First-principles data

| Formula | Space group | System | Method | ΔE_sub [eV] |
|---|---|---|---|---|
| rhombohedral Zr₂WTi₂C₅ | R3m | B on the C site (B_C) (next to 3 Ti and 3 W), 1 of 20 replaced | HSE06 | -0.19 |